Calculations on TiPd austenite with DFT (PBE) yield a formation energy per atom of -0.47 eV atom⁻¹. With r2SCAN meta-GGA, we obtain for URuB (Pnma) a total magnetic moment per atom of 0.00 μB per atom. With r2SCAN meta-GGA, we obtain for Eu1 Na1 O6 Ti2 (P1) a formation energy per atom of -3.11 eV atom⁻¹. With HSE06 hybrid DFT, we obtain for Ag1 Lu1 Te2 (P3m1) a theoretical band-gap energy of 1.78 eV. With DFT (PBE), we obtain for InTaS2 (P-6m2) a total magnetic moment per atom of 0.00 μB per atom. With r2SCAN meta-GGA, we obtain for Cs1 H1 (I4/m) a total magnetic moment per atom of 0.00 μB per atom. With r2SCAN+rVV10, we obtain for Cs2 Hf1 O3 (Cmcm) a total magnetic moment per atom of 0.00 μB per atom. With DFT (PBEsol), we obtain for CsAs2F7 (P2/c) a total magnetic moment per atom of 0.00 μB per atom.